{"formula": "HCoOCl", "sg": "P63mc", "case": "(11-20) surface, 8.2 Å film", "xc": "DFT (r2SCAN)", "ionization potential [eV]": 5.93}
{"formula": "rhombohedral YIn3Te4", "sg": "R-3m, No. 166", "case": "neutral vacancy on the Te sublattice (VTe) (next to 3 In and 3 Y), 32-atom simulation cell, with respect to the elemental phases", "xc": "hybrid DFT (HSE06)", "remark": "doubtful: it includes the strain energy of another functional's geometry", "defect formation energy [eV]": 2.87}
{"formula": "tetragonal Ti3Fe2Ga", "sg": "P4/mmm, No. 123", "xc": "optB88-vdW", "calculated band gap [eV]": 0.00}
{"formula": "BaZnGe", "case": "thin (11-20)-oriented layer, thickness ≈ 9 Å, Sr substituted for the outermost Ba", "xc": "DFT (PBEsol)", "ionization potential [eV]": 3.57}
{"formula": "Y5CuGa4", "sg": "P4/mmm", "case": "(110) surface, 4.9 Å film", "xc": "DFT (r2SCAN)", "calculated band gap [eV]": 0.00}
{"formula": "rhombohedral ordered IrBiTe0.75S0.25", "sg": "R3, No. 146", "xc": "DFT (r2SCAN)", "volume [Å³ per atom]": 22.8}
{"formula": "trigonal TiSnSe4", "sg": "P-3m1, No. 164", "xc": "rVV10", "density of states within about 0.4 eV of the Fermi level [states/eV per atom]": 0.354}
{"formula": "TiBi2", "case": "thin (101)-oriented layer, thickness: approx. 9 Å", "xc": "DFT (PBEsol)", "work function [eV]": 4.04}
{"formula": "monoclinic Sc4InGaN6", "sg": "Pm, No. 6", "case": "C replacing N (CN) (next to 1 In and 5 Sc), 1 in every 12 substituted", "xc": "DFT (PBEsol)", "substitution energy [eV]": 3.82}
{"formula": "tetragonal TiV5Cr2", "sg": "I4/mmm, No. 139", "xc": "DFT (r2SCAN)", "lattice constant a [Å]": 5.935, "lattice constant c [Å]": 5.945, "density [g/cm³]": 6.447, "mean distance to the nearest neighbour [Å]": 2.572, "mean distance from Cr to its 8 nearest neighbours [Å]": 2.572}
{"formula": "V7Co6", "sg": "R-3m", "case": "(10-11) surface, 8.0 Å film", "xc": "DFT (r2SCAN)", "surface energy [J/m²]": 3.26}
{"formula": "orthorhombic SrAgBi(001) surface", "sg": "Pnma, No. 62", "case": "12.7 Å thick film", "xc": "DFT (PBEsol)", "surface energy [J/m²]": 0.79}
{"formula": "trigonal Mg3Y3RhCuZn", "sg": "P3, No. 143", "case": "Zr replacing Y (ZrY), 1 in every 9 substituted", "xc": "DFT (PBEsol)", "substitution energy [eV]": 0.47}
{"formula": "rhombohedral Mg5Al9", "sg": "R-3m, No. 166", "xc": "DFT (r2SCAN)", "density of states within about 0.4 eV of the Fermi level [states/eV per atom]": 0.389}
{"formula": "TaNbV2N4", "sg": "P-6m2", "case": "O substituting for N (next to 3 Ta and 3 V), 1 in 16", "xc": "OFR2", "remark": "doubtful: it includes the strain energy of another functional's geometry", "substitution energy [eV]": -0.95}
{"formula": "Fe4Co3Ni", "sg": "Pmmm", "xc": "DFT (r2SCAN)", "lattice constant a [Å]": 2.873, "lattice constant b [Å]": 3.981, "lattice constant c [Å]": 7.980, "density [g/cm³]": 8.350, "mean distance to the nearest neighbour [Å]": 2.446, "mean distance from Ni to its 14 nearest neighbours [Å]": 2.619}
{"formula": "V2CuGa", "sg": "P21/m", "case": "(001) surface, 8.3 Å film", "xc": "DFT (r2SCAN)", "work function [eV]": 5.12}
{"formula": "Hf3PtS8", "case": "neutral S vacancy (site 4 of 4) in a sheet, 36-atom cell", "xc": "DFT (r2SCAN)", "calculated widest gap near the Fermi level [eV]": 1.446, "calculated gap between filled and empty levels [eV]": 1.446}
{"formula": "orthorhombic ordered Zr2Al0.25In0.75", "sg": "Imm2, No. 44", "xc": "MACE-MPA-0 (machine-learned potential)", "energy of formation [eV per atom]": -0.29}
{"formula": "orthorhombic MnFe2Co3(010) surface", "sg": "Cmmm, No. 65", "case": "6.0 Å thick film", "xc": "SOGGA", "net moment [μB per atom]": 2.13}
{"formula": "orthorhombic YCu2Zn(100) surface", "sg": "Pnma, No. 62", "case": "10.2 Å thick film", "xc": "DFT (PBEsol)", "work function [eV]": 4.23}
{"formula": "columbite-type tin dioxide", "case": "Re substitutional on Sn, 1 out of 8", "xc": "DFT (PBEsol)", "remark": "doubtful: the moment doesn't fit the electron count, so bands are partly filled on this k-mesh", "net spin moment of the cell [μB]": 2.799, "largest spin moment on one atom [μB]": 1.442}
{"formula": "hexagonal MnAl6Si2", "sg": "P-62m, No. 189", "xc": "DFT (PBEsol)", "density of states within about 0.2 eV of the Fermi level [states/eV per atom]": 0.334, "shear modulus (Hill average) [GPa]": 59.11, "Young's modulus (Hill average) [GPa]": 149.0, "elastic constant C11 [GPa]": 200.0, "elastic constant C12 [GPa]": 63.97, "elastic constant C13 [GPa]": 72.79}
{"formula": "orthorhombic Sc2TiRu3Si3(010) surface", "sg": "Amm2, No. 38", "case": "5.8 Å thick film", "xc": "vdW-DF3-opt2", "remark": "doubtful: it includes the strain energy of another functional's geometry", "surface energy [J/m²]": 2.44}
{"formula": "rhombohedral K2FeRuS6", "sg": "R3m, No. 160", "xc": "DFT (r2SCAN)", "shear modulus (Hill average) [GPa]": 16.74, "Young's modulus (Hill average) [GPa]": 43.49, "energy of mixing from KRuS3 and KFeS3 in the R-3m structure [meV/atom]": 0.812, "Poisson's ratio (Hill average)": 0.299, "longitudinal speed of sound in a polycrystal [km/s]": 4.267, "transverse speed of sound in a polycrystal [km/s]": 2.284}
{"formula": "orthorhombic MoIr5RhGa", "sg": "Pmmm, No. 47", "xc": "DFT (PBEsol)", "density of states within about 0.4 eV of the Fermi level [states/eV per atom]": 0.643, "shear modulus (Hill average) [GPa]": 174.2, "Young's modulus (Hill average) [GPa]": 443.4, "highest zone-centre vibration of the computed cell [cm⁻¹]": 212.4, "energy of mixing from MoRh6Ga and MoIr6Ga in the P4/mmm structure [meV/atom]": -6.387, "Poisson's ratio (Hill average)": 0.273}
{"formula": "orthorhombic PdTe2", "sg": "Pnma, No. 62", "xc": "HISS", "density of states within about 0.4 eV of the Fermi level [states/eV per atom]": 0.334}
{"formula": "triclinic SiO2", "sg": "P1, No. 1", "case": "S replacing O (SO) (site 8 of 8), 1 in every 40 substituted", "experiment": "undoped SiO2 (phase not stated): band gap = 9.0 eV (300 K)", "xc": "DD-r2SCANH", "calculated widest gap near the Fermi level [eV]": 9.208, "calculated gap between filled and empty levels [eV]": 9.208}
{"formula": "ilmenite-type ZnSnO3(10-11) surface", "case": "4.4 Å thick film", "xc": "DFT (PBEsol)", "ionization potential [eV]": 6.78}
{"formula": "monoclinic ordered Ba0.25Sr0.5Ca0.25Te", "sg": "P2/m, No. 10", "case": "Sb replacing Te (SbTe) (next to 1 Ba, 2 Ca and 3 Sr), 1 in every 16 substituted", "xc": "r2SCAN+D3(BJ)-ATM", "net spin moment of the cell [μB]": 1, "largest spin moment on one atom [μB]": 0.527}
{"formula": "hexagonal ZrS2", "sg": "P6_3mc, No. 186", "case": "Cl replacing S (ClS) (site 1 of 2), 1 in every 16 substituted", "xc": "r2SCAN+D3(BJ)", "remark": "doubtful: the moment doesn't fit the electron count, so bands are partly filled on this k-mesh", "net spin moment of the cell [μB]": 0.652, "largest spin moment on one atom [μB]": 0.107}
{"formula": "orthorhombic ordered Hf0.5Zr0.5AsS(100) surface", "sg": "Imm2, No. 44", "case": "5.3 Å thick film", "xc": "optB88-vdW", "work function [eV]": 3.82}